HSE06 on r2SCAN+rVV10 geometries predicts that an antiparallel PbCl$_2$ bilayer built from CdI$_2$-type layers, AbC AcB stacked (stacking order: bottom → top, anions: uppercase) (remark: not checked against measurements) has a calculated bandgap of 3.94 eV. HISS gives V_O defect in amorphous Ga-Zn oxide, Ga/Zn = 1/2 (E$_F$ − E$_{CBM}$ = 0, Δμ = 0 with respect to ½O$_2$) (remark: a learned potential made the glass; not checked against measurements) a standard deviation of the defect formation energy across sites (q = +2) of 0.67 eV. ωB97M-V/C-PCM//B3LYP-D4 gives H$_3$PO$_4$-promoted aqueous hydrolysis of the Si-H bond of the native-oxide-on-silicon model cluster Si(OSiH$_3$)(SiH$_3$)$_2$-H (extra explicit waters: 3, etchant: 1 M, mechanism: associative, path: alternative to the lowest found) (remark: this method missed its lab check) a ΔG‡ at 25 °C (maximum rise in G from the reactants or any prior minimum) of 109.5 kJ/mol. HSE06 on r2SCAN geometries predicts that an O atom (bonded to 1 In, 1 Ga and 1 Zn; 3.58 Å from the defect) at an O vacancy (charge 0; the missing O was bonded to 4 In; nearest metals In at 1.9 Å, In at 2.3 Å, In at 2.6 Å, In at 2.6 Å and In at 2.8 Å) in amorphous oxide with a metal composition of In:Ga:Zn = 3:1:1 (remark: such values missed their lab check; a learned potential made the glass; it may ionize in a larger cell) has an electric quadrupole coupling constant C_Q of the O-17 nucleus of 4.72 MHz. r2SCAN with half a core hole gives an O atom (neighbours Ga at 1.83 Å (which has 4 O), Zn at 2.11 Å (5 O), In at 2.24 Å (6 O), In at 2.33 Å (6 O)) in amorphous InGaZnO$_4$ generated with a cooling rate of 3 K/ps (sample 6, generated by quenching, no defect introduced, smeared by 1 eV, energy axis anchored to the peak position measured for ZnO) (remark: such values missed their lab check; a learned potential made the glass) an O K-edge XANES onset energy at σ = 0.25 Mb of 532.44 eV, an E$_{centroid}$ (O K-edge XAS, 528–548 eV) of 538.53 eV, an O K-edge XANES peak energy (peak 1 of 3) of 534.9 eV, an energy of the 2nd of 3 peaks in the O K-edge XANES of 537.5 eV and an O K-edge XAS peak energy E$_{peak}$ (3rd of 3) of 545.1 eV. DFT (LDA) gives tetragonal (P42/nmc) HfO$_2$ co-doped with 12.5 at.% Sc and 6.25 at.% Mo (cation basis) (cell and ions relaxed to zero stress, single Hf$_{26}$Sc$_4$Mo$_2$O$_{64}$ SQS cell) (remark: not checked against measurements; the tetragonal cell is distorted, and is tetragonal only on average) a direction-averaged optical permittivity of 5.40. hybrid DFT (HSE06) gives an In vacancy near the interface of Al$_2$O$_3$ on In-terminated InP(001) (6.5 Å into the InP from interface 1, the upper cation-terminated (001) face of InP against Al2O3, at a site bonded to 4 P, Fermi level at the VBM of InP, against tetragonal In) (remark: one site in one model; a hybrid's energy for a metal is a doubtful reference; not checked against measurements) a ΔE$_f$, charge state -2 of 5.96 eV and a ΔE$_f$, charge state -3 of 6.98 eV. HSE06 on r2SCAN geometries gives an O atom (bonded to 1 In and 3 Zn; 3.26 Å from the defect) at an O vacancy with one H 3.7 Å away (charge -1; as H on metal; the missing O was bonded to 1 In and 2 Zn; the metals nearest to the vacant site are Zn at 1.7 Å, In at 1.8 Å, Zn at 1.8 Å, Zn at 3.0 Å and In at 3.4 Å) in indium zinc oxide (amorphous, 2 In per 1 Zn) (remark: such values missed their lab check; a learned potential made the glass; it may ionize in a larger cell; metals trap two of the electrons, and in HSE06 such forms are almost never as stable as charge +1) an electric quadrupole coupling constant C_Q of the O-17 nucleus of -2.95 MHz. optB86b-vdW on r2SCAN geometries predicts that interstitial manganese diffusion in MoSi$_2$ (I4/mmm) has a μ(Mn) at the transition state of 1.55 μ_B. harmonic transition-state theory on optB88-vdW//rev-vdW-DF2 gives the reaction Sc(Me-amd)3* → Sc(CH3NC(CH3)NCH2)(Me-amd)2* + H* on Al/Sc-terminated Al3Sc(111) precovered with 2.0 Me-amd per nm² (2.03 nm² cell, Me-amd: N,N'-dimethylacetamidinate) (remark: the same calculation in rev-vdW-DF2 missed its lab check on clean surfaces' barriers; the layer rearranges into a higher form than its reference, and a lower one may exist; any barrier to entering the layer is left out; may be too fast, as any rise to the separated fragments isn't counted) a log10(reaction probability per collision from the gas) at 300 °C, site blocking by the layer ignored of -7.9. RPBE on rescaled r2SCAN geometries gives a free-standing (101) nanofilm (thickness 1.32 nm) of Pt$_2$Si (I4/mmm) (12-atomic-layer slab, both surfaces Pt-terminated, unrelaxed spacing of 0.82 Å to the subsurface Si layer, T = 300 K, transport along [1$\bar{1}$$\bar{1}$]) (remark: not checked against measurements) a ballistic-limit G/W of 7.66 G₀/nm, a specific ballistic conductance G$_b$/A of 0.446 ×10¹⁵ S/m², a bulk-normalized ballistic conductance per area of 0.568 and a σ/σ$_{bulk}$ in the constant relaxation time approximation with τ = τ$_{bulk}$ of 0.391. rev-vdW-DF2//r2SCAN+rVV10 predicts that the reaction N-SiH2(SiH3)* + NH3 → N-SiH2(NH2)* + SiH4 (co-reactant's ligand exchange; following N-H* + Si3H8 → N-SiH2(SiH3)* + SiH4; the grafted Si is bonded to one NH of the surface) on β-Si$_3$N$_4$(0001) slab with 6.0 NH$_2$ and 6.0 NH surface sites per nm² (simulation cell of area 1.50 nm²) (remark: r2SCAN+rVV10 missed its lab check on barriers) has a reaction barrier with respect to the adsorbed initial state of 1.13 eV, an energy of the transition state with respect to the infinitely separated reactants of 0.83 eV, a transition-state energy relative to the adsorbed products of 1.50 eV and an overall activation energy (maximum energy increase from any state to any later state, including desorption) of 1.13 eV. r2SCAN with a full core hole gives an O atom (neighbours Ga at 1.98 Å (which has 5 O), Ga at 2.03 Å (5 O), In at 2.22 Å (6 O), In at 2.24 Å (6 O)) in indium gallium oxide (amorphous, 3 In per 1 Ga) (sample 7, generated by quenching, no defect introduced, smeared by 1 eV, energy axis anchored to the peak position measured for ZnO) (remark: not checked against measurements; a learned potential made the glass) a X-ray absorption cross-section σ at O K-edge peak 1 of 3 of 1.18 Mb, a σ$_{abs}$ at O K-edge peak 2 of 3 of 0.94 Mb and an O K-edge XAS peak height (absolute cross section, 3rd of 3 peaks) of 0.65 Mb. rev-vdW-DF2 predicts that an ordered monolayer of the thiol C8H18S (R-SH → RS* + H*, R = octyl, H* on a surface anion) on bare RuO2(110) (2.55 molecules per nm², 1 per cell) (remark: this kind of calculation missed its lab check; r2SCAN+rVV10's magnetism here may be an artefact; such tilts were far too large; without spin, though the layer may be magnetic) has a chain tilt angle from the surface normal of 64 deg. r2SCAN on r2SCAN+rVV10 geometries predicts that a Cl atom (bonded to Al; accepting an H bond from O) of intact adsorbed AlMe2Cl on AlN(10$\bar{1}$0) with one OH on each surface Al atom and one H on each surface N atom (adsorbate coverage of 1.08 per nm²) (remark: the surface is metastable, as it has a lower form) has a ground-state Bader charge of Cl of -0.83 e, a q$_{Bader}$(Cl) with the core hole (hole charge included) of -0.02 e and a number of electrons gained by the adsorbate on core-hole formation from Bader analysis, which overestimates the charge transfer of 0.10. r2SCAN with half a core hole predicts that an O atom (of a hydroxyl; neighbours Zn at 1.90 Å (which has 4 O), Zn at 2.06 Å (4 O), In at 2.32 Å (6 O); H at 1.008 Å; 1.01 Å from the defect) at interstitial H (charge +1; as a hydroxyl; nearest metals Zn at 2.4 Å, Zn at 2.6 Å, Zn at 2.8 Å, Ga at 2.9 Å and In at 3.0 Å) in amorphous In-Ga-Zn oxide (In:Ga:Zn = 1:1:2) (1 eV broadening, energy scale calibrated to ZnO's measured peak) (remark: not checked against measurements; a learned potential made the glass; includes a lasting rearrangement of the glass) has a X-ray absorption cross-section σ at O K-edge peak 1 of 5 of 0.93 Mb, a σ$_{abs}$ at O K-edge peak 2 of 5 of 1.00 Mb, an O K-edge XAS peak height (absolute cross section, 3rd of 5 peaks) of 1.18 Mb, a photoabsorption cross-section σ at O K-edge peak 4 of 5 of 1.15 Mb and a photoabsorption cross-section σ at O K-edge peak 5 of 5 of 0.55 Mb.